Computed values

| Compound | Case | Functional | Remark | Arrhenius activation energy for reaction from the adsorbed state (250 °C) [eV] | log10 of the pre-exponential factor for the reaction from the adsorbed state in s⁻¹ at 250 °C | log10 of the first-order rate constant for reaction of the adsorbed species, in s⁻¹, at 250 °C | log10 of the forward rate per site in s⁻¹ at 250 °C, ignoring the reverse reaction |
|---|---|---|---|---|---|---|---|
| a-Ta2O5 slab with 4.7 surface OH per nm² | reaction O-H* + Ru(cymene)(chd) → O-Ru(cymene)(chd·H)* (Ru(cymene)(chd) = (1,3-cyclohexadiene)(p-cymene)ruthenium), 1.27 nm² cell, gas at 10 Pa | transition-state theory on r2SCAN+rVV10 | this method missed its lab check on sticking probabilities; a lower path may exist; one patch of a glass that a learned potential made; the slab has a lower form | 0.86 | 12.0 | 3.7 | 2.0 |